First-principles data

Crystal  Symmetry  Method  Shear modulus [GPa]  Young's modulus [GPa]  Poisson ratio  Density [g/cm³]  Hydrostatic bulk modulus [GPa]  Universal anisotropy index  measured
C9H13N4NdO9  P-1  r2SCAN+rVV10  17.9  45.9  0.28  2.42  29.8  2.7  -
Zr<sub>2</sub>Se<sub>3</sub>  Cc, No. 9  r²SCAN  43.4  108  0.24  5.95  69.2  0.13  -
YVGe  P4/nmm, No. 129  r²SCAN  60.8  152  0.25  6.05  101  1.1  -
GaPO<sub>3</sub>S  P1, No. 1  r²SCAN  21.7  52.1  0.20  2.98  27.1  1.5  -
GaAl2VO6  R3  r2SCAN+U  117  301  0.29  4.89  238  0.16  -
Ni2In-type CaH<sub>2</sub>  P6<sub>3</sub>/mmc, No. 194  r²SCAN  32.6  80.5  0.23  2.10  47.1  0.91  CaH2 (Pnma): density = 1.9 g/cm³ (298 K)
HfCoCuSn  F-43m, No. 216  r²SCAN  48.3  131  0.36  11.3  151  2.4  -
Ba<sub>3</sub>Bi<sub>2</sub>O<sub>8</sub>  R-3m, No. 166  r²SCAN  20.5  55.9  0.36  6.59  62.4  1.5  -
Sb<sub>2</sub>Se  P-3m1, No. 164  r2SCAN+rVV10  22.4  55.8  0.25  6.15  31.1  2.8  -
Ba<sub>3</sub>CaMo<sub>2</sub>O<sub>9</sub>  C2, No. 5  r2SCAN+U  71.9  179  0.25  6.02  118  0.08  -
Sb<sub>2</sub>S<sub>3</sub>  P-1, No. 2  r2SCAN+rVV10  7.8  19.9  0.28  4.03  14.5  2.0  Sb2S3 (Pnma): density = 4.64 g/cm³ (288 to 298 K), bulk modulus = 26.9 GPa
ZrZn<sub>2</sub>Ga<sub>3</sub>  Cmmm, No. 65  r²SCAN  55.3  140  0.27  7.36  101  0.10  -
CaB<sub>2</sub>TeO<sub>6</sub>  R-3, No. 148  r²SCAN  50.2  132  0.31  4.02  112  1.2  -
MnCu3  I4/mmm  r²SCAN  60.8  159  0.30  8.25  135  1.5  -
Cr<sub>5</sub>Mn  Cmmm, No. 65  r²SCAN  95.8  199  0.04  6.56  71.0  0.16  -
Cu<sub>2</sub>ZrTe<sub>2</sub>S  C2/m, No. 12  r²SCAN  23.1  59.6  0.29  5.94  44.8  0.69  -